Calculations on orthorhombic La3Rh2Si3 (Cmcm) (no spin) with DFT (r2SCAN) yield a density of 6.55 g/cm³, a cohesive energy of 5.48 eV/atom and a states at Fermi level of 0.646 per eV per atom. Calculations on tetragonal Rb3Ag2F11 (I4/mmm) with DFT (r2SCAN) yield a density of 3.88 g/cm³, an energy above competing phases of -5 meV/atom and a cohesive energy of 2.98 eV/atom. Calculations on monoclinic CaNi2RhO6 (C2) with DFT (r2SCAN) yield a density of 4.94 g/cm³, an energy above competing phases of 1 meV/atom and a cohesive energy of 4.89 eV/atom. With DFT (r2SCAN), we obtain for hexagonal SrAuSb (P63/mmc) a density of 7.96 g/cm³, an energy above competing phases of -132 meV/atom, a cohesive energy of 3.61 eV/atom and a states at Fermi level of 0.03 per eV per atom. With DFT (PBE), we obtain for hexagonal LiYAs (P63/mmc) a density of 4.92 g/cm³, an energy above competing phases of 53 meV/atom, a cohesive energy of 3.91 eV/atom and a states at Fermi level of 0.66 per eV per atom. With DFT (r2SCAN), we obtain for InGa3Te6 (Cm) a density of 4.72 g/cm³, an energy above competing phases of 17 meV/atom and a cohesive energy of 2.85 eV/atom. Calculations on monoclinic BaLaON (P21/c) with DFT (PBE) yield a density of 6.30 g/cm³, an energy above competing phases of 57 meV/atom and a cohesive energy of 5.48 eV/atom. Calculations on spinel MgSc2S4 with DFT (r2SCAN) yield a density of 2.66 g/cm³, an energy above competing phases of -14 meV/atom and a cohesive energy of 5.15 eV/atom.